First-principles data

We ran ωB97M-V/SMD//B3LYP-D4 with no outer waters on the aqueous equilibrium [Cd(C6H4O2)(H2O)3] + C6H4O2²⁻ ⇌ [Cd(C6H4O2)2(H2O)2]²⁻ + H2O (ligand, in any protonation state: catecholate) (remark: this method missed its lab check; the method's mean absolute error on like measurements is 9.3 log units) and found that its binding constant expressed as log10 K at 25 °C is 13.4 and its Δ_rG⦵(25 °C) is -76.3 kJ/mol.

We ran ωB97M-V/SMD//B3LYP-D4 with 12 explicit outer waters plus a DLPNO-CCSD(T) correction found without them on the reaction [Ir(H₂O)₆]³⁺ + C₂H₂N₃⁻ ⇌ [Ir(C₂H₃N₃)(OH)(H₂O)₄]²⁺ + H₂O in aqueous solution (ligand, in any protonation state: 1,2,4-triazole) (remark: the same calculation in ωB97M-V/SMD missed its lab check; the method's mean absolute error on like measurements is 2.3 log units) and found that its binding constant expressed as log10 K at 25 °C is 19.6.

We ran PBE0-D3(BJ)/SMD//B3LYP-D4 with 12 explicit outer waters on the reaction [Ce(H₂O)₈]³⁺ + C₂H₃O₃⁻ ⇌ [Ce(C₂H₃O₃)(H₂O)₇]²⁺ + H₂O in aqueous solution (ligand, in any protonation state: glycolate) (remark: the same calculation in ωB97M-V/SMD missed its lab check; the method's mean absolute error on like measurements is 3.3 log units) and found that its binding constant expressed as log10 K at 25 °C is 3.1.

We ran PBE0-D3(BJ)/SMD//B3LYP-D4 with 12 explicit outer waters on the aqueous equilibrium [V(H2O)6]³⁺ + C2O4²⁻ ⇌ [V(C2O4)(H2O)4]⁺ + 2 H2O (ligand, in any protonation state: oxalate) (remark: the same calculation in ωB97M-V/SMD missed its lab check; the method's mean absolute error on like measurements is 3.3 log units) and found that its binding constant expressed as log10 K at 25 °C is 9.7.